Computed values

| Crystal | Space group | System | Functional | Remark | Result |
|---|---|---|---|---|---|
| σ-Ni2P2O7 | P21/c | (010) surface, 9.8 Å film | r2SCAN meta-GGA | not the ground state | electron affinity 5.02 eV |
| TaW2MoSe8 | Cm | Te_Se (site 8 of 8), 12.5% Te substitution | r2SCAN+D3(BJ) | - | lattice constant a 26.90 Å; lattice constant b 3.370 Å; lattice constant c 5.836 Å; mean distance from the doped site to its 3 nearest neighbours 2.732 Å; change in volume per atom 3.241 % |
| In4GaAlN3As3 | Cm | - | BLYP | doubtful: it includes the strain energy of another functional's geometry | energy of mixing from Ga5AlN3As3 and In5AlN3As3 in the P31m structure -35.59 meV/atom |
| RbLiH2Br3Cl | P1 | - | PET-MAD-S 1.6 (machine-learned potential) | - | bulk modulus 12 GPa |
| La2PtPd | - | (11-20)-oriented film, ~8 Å thick ({110} of the parent cubic lattice), outermost La replaced by Y | HSEsol | - | calculated band gap 0.00 eV |
| Zr2Ni3Sn2 | R3m | (11-20) surface, film 6.5 angstroms in thickness | GGA-PBEsol | - | work function 4.18 eV |
| MgY2GeO6 | R-3 | (11-20) surface, 10.8 Å film | optB86b-vdW | - | ionization potential 6.42 eV |
| RbKTlFeO4 | I-4 | - | PBEsol+DMFT | not the ground state | largest lasting moment of a d shell in the paramagnet 4.617 μB; largest instantaneous moment of a d shell 4.655 μB |
| Au7Zn | Fm-3m | In substituting for Zn, 1 in 4 | MACE-MPA-0 (machine-learned potential) | - | substitution energy -0.05 eV |
| TiCu2Al | Fm-3m | Re substituting for Cu, 1 in 16 | GGA-PBEsol | - | substitution energy 0.24 eV |
| HfPdIn | P31m | Pb substituting for In, 1 in 9 | r2SCAN meta-GGA | - | lattice constant a 7.586 Å; lattice constant c 3.450 Å; mean distance from the doped site to its 4 nearest neighbours 2.784 Å; change in volume per atom 0.296 % |
| Zr3Ru2Si4 | C2/m | (010) surface, 6.0 Å film | HSE12 | - | density of states within about 0.2 eV of the Fermi level 0.414 states/eV per atom |